Computed values

FeSeO₃F [#14], neutral Se vacancy, 48-atom simulation cell; r2SCAN+rVV10 (remark: not the ground state); net spin moment of the cell 40 μB; largest spin moment on one atom 4.085 μB
ordered Mg₀.₂Cd₀.₄Zn₀.₄O [#119], neutral O vacancy (next to 4 Zn), 50-atom simulation cell; r2SCAN0; computed widest gap near the Fermi level 2.476 eV; computed gap between filled and empty levels 2.476 eV
ordered Hf₀.₈Zr₀.₂Se₂ [#12], freestanding sheet, thickness 1 layer; HISS; ionization energy 6.45 eV
silver indium diselenide, thin (112̄0)-oriented layer, around 9 Å in thickness, indices relative to the ordered structure's axes, outermost Se exchanged for Te; BEEF-vdW; ionization energy 5.49 eV
2H-niobium ditelluride; rVV10; density of states within about 0.2 eV of the Fermi level 0.996 states/eV per atom
PtAu15 [P-6m2]; r2SCAN+SOC; density of states within about 0.4 eV of the Fermi level 0.325 states/eV per atom
chalcopyrite cadmium silicon phosphide, substitutional Mn impurity at the Cd site, on 1 of 10 sublattice sites; PBEsol+SOC; net spin moment of the cell 5 μB; largest spin moment on one atom 4.080 μB; largest orbital moment on one atom, in size 0.006 μB
Ca₂Rh₄NiB₄ [#69], substitutional Au impurity at the Rh site (site 1 of 2), on 1 of 12 sublattice sites; LDA (remark: doubtful: it includes the strain energy of another functional's geometry); substitution energy 1.69 eV
ordered In₀.₅Ga₀.₅P₀.₅Sb₀.₅ [#156], substitutional Se impurity at the Sb site, on 1 of 9 sublattice sites; r2SCAN; lattice constant a 4.251 Å; lattice constant c 6.953 Å; mean distance from the doped site to its 4 nearest neighbours 2.653 Å; change in volume per atom -0.082 %
Hf₃Ir₃Co₃Al₂In [#44]; PBEsol; net magnetic moment 0.25 μB/atom
Nb2RhCo [P4/mmm]; r2SCAN; formation energy -0.19 eV/atom
W₂CoPt [#139], neutral Co-on-W antisite defect, 36-atom simulation cell; PBEsol; density of states within about 0.4 eV of the Fermi level 0.787 states/eV per atom; spin polarisation near the Fermi level -0.31 %; net spin moment of the cell 2.268 μB; largest spin moment on one atom 1.166 μB
Ti₂Ag₅ (110) surface [#139], d_slab = 10.2 Å; r2SCAN; mean distance to the nearest neighbour 2.821 Å; distance between the film's outermost nuclei 8.327 Å; shortest distance between two atoms 2.724 Å
MnAu₄Ag [#123]; LDA (VWN) (remark: not the ground state); computed band gap 0.00 eV
PbTi3O7 [P21/m], Ag substituting for Pb, 1 in 4; optB86b-vdW; net spin moment of the cell 0.998 μB; largest spin moment on one atom 0.379 μB
Ti₄TaW₁₃ [#8], intermediate pair configuration; r2SCAN; shortest distance between the two Ta atoms 3.183 Å